First-principles data

## YGaO<sub>3</sub> (C2/c), neutral Ga-on-Y antisite defect (Ga<sub>Y</sub>) (site 1 of 2), 40-atom supercell
LC-ωPBE results
calculated widest gap near the Fermi level: 10.12 eV
calculated gap between filled and empty levels: 10.12 eV

## InAuNiSn (C2/m), (010) surface, 10.3 Å thick
HSEsol results
calculated band gap: 0.00 eV

## Ta<sub>3</sub>W<sub>4</sub> (I4/mmm), (101) surface, 9.5 Å thick
HSE06 results
remark: doubtful: it includes the strain energy of another functional's geometry
surface energy: 3.87 J/m²

## SrTaIr<sub>2</sub>Al (I-4m2), (100) surface, 8.4 Å thick
PET-OMat-S (machine-learned potential) results
surface energy: 1.39 J/m²

## SiSe<sub>2</sub> (P2<sub>1</sub>/c), Ru-for-Si substitution (Ru<sub>Si</sub>) (site 2 of 2), 1/8 substitution
rVV10 results
calculated gap between filled and empty levels: 0.126 eV

## CoPdP (P4/nmm), Mn-for-Co substitution (Mn<sub>Co</sub>), 1/8 substitution
r2SCAN results
density of states within about 0.4 eV of the Fermi level: 0.369 states/eV per atom

## LaMo<sub>11</sub>Ir<sub>4</sub> (P1), widely separated impurity pair
HSE06 results
remark: doubtful: it includes the strain energy of another functional's geometry
interaction energy of the pair (negative for attraction): -0.937 eV

## KNaZnSe<sub>2</sub>, (001) film, thickness ≈ 8 Å, indices referred to the ordered cell
HISS results
calculated band gap: 3.22 eV